monoclinic Ac1 N1 O2 Zr1 in Pc by DFT-r2SCAN => energy of formation -3.04 eV per atom
orthorhombic bismuth gallium oxide BiGaO3 in Pcca by DFT-r2SCAN => theoretical band gap 2.40 eV
tetragonal La2Se3 (lanthanum sesquiselenide) in I-42d by DFT-HSE06 => theoretical band gap 2.28 eV [measured: La2Se3 (I-43d): band gap 2.3 eV]
cubic nickel copper phosphide NiCuP6(111) surface in Pn-3, treated as non-magnetic by DFT-r2SCAN => surface energy 0.82 J/m²
Ac3AsS3 in R3c, (11-20) surface by DFT-r2SCAN => surface energy 0.88 J/m²
tetragonal Nb3Cu2Tl2 intermetallic in P4/nmm by DFT-r2SCAN => energy of formation 0.13 eV per atom
AuIn5Se8 in P-42m by DFT-HSE06 => theoretical band gap 0.91 eV
Hg9Se in P-1 by r2SCAN+rVV10 => net moment 0.00 μB per atom
monoclinic thulium copper oxide TmCuO2 in P2/c by DFT-HSE06 (remark: 4f levels left out) => theoretical least direct gap 2.91 eV, theoretical band gap with spin-orbit coupling 2.90 eV
orthorhombic titanium iridium oxide TiIrO4 in Cmmm by SCAN => net moment 0.00 μB per atom
ullmannite-type PdSbSe(100) surface by DFT-r2SCAN => work function 4.89 eV
hexagonal thorium cobalt aluminum hydride ThCoAlH2(11-24) surface in P6_3/mmc by DFT-r2SCAN => work function 3.57 eV
hexagonal AgF3 (silver trifluoride) in P6_122 by DFT-r2SCAN => bulk modulus 37 GPa
ZrSF2 in Pmma, (001) surface by DFT-r2SCAN => surface energy 0.53 J/m²
garnet-type Li3Pr3W2O12 by DFT-r2SCAN => volume 12.4 Å³ per atom
orthorhombic N2 O3 Zr3 in Cmcm by TASK => theoretical excess of the least direct gap over the band gap in TASK 0.15 eV
monoclinic Ca3 Li4 N6 Si2(100) surface in C2/m by r2SCAN+rVV10 => surface energy 1.50 J/m²
tetragonal ZrGeO4 (zirconium germanate) in I4_1/a by DFT-HSE06 => theoretical band gap 5.83 eV
Tl2TiO3 in Pnma by DFT-r2SCAN => density 7.22 g/cm³, energy above competing phases -49 meV/atom, cohesive energy 4.97 eV/atom
monoclinic rhodium tantalum oxide RhTaO4 in P2/c by HSEsol => theoretical least direct gap 2.89 eV, theoretical band gap with spin-orbit coupling 2.65 eV, density 8.92 g/cm³, energy above competing phases 40 meV/atom
tetragonal cadmium zinc beryllium telluride Cd2ZnBeTe4 in I-42m by DFT-r2SCAN => net moment 0.00 μB per atom
LaY2Al3O9 in Pnma by DFT-r2SCAN => energy of formation -3.61 eV per atom
orthorhombic Ra3 Se1 Si3 Sn1 in Pnma by r2SCAN+rVV10 => net moment 0.00 μB per atom
trigonal lithium hafnium nitride Li2HfN2 in P-3m1 by r2SCAN+D4 => volume 9.8 Å³ per atom
orthorhombic Mg2CoNiIr2 intermetallic in Ama2 by DFT-r2SCAN => bulk modulus 163 GPa
Cu17GaP9 in I-4m2 by DFT-r2SCAN => shear modulus 48 GPa, Young's modulus 127 GPa
tetragonal beryllium gallium selenide BeGa2Se4 in I-42m by DD-r2SCANH with spin-orbit coupling => theoretical band gap 2.56 eV
tetragonal lanthanum aluminum boride La2Al2B9 in I4/mmm, Ag in dilute solid solution by DFT-r2SCAN => heat of solution of Ag on Al's site -0.61 eV, heat of solution of Ag on Al's site at saturation -0.12 eV, change of volume by one atom of Ag on Al's site 0.3 Å³
monoclinic Al5 As3 Sn1 Te1 in Cm by DFT-r2SCAN => volume 25.6 Å³ per atom
orthorhombic LiOH·H2O in Ama2 by DFT-HSE06 => theoretical band gap 6.70 eV
TeSe5 in C2 by r2SCAN+rVV10 => energy of formation -0.01 eV per atom
ThSnGe in Cmcm, (021) surface by DFT-r2SCAN => adsorption energy of whole H2 in r2SCAN -0.14 eV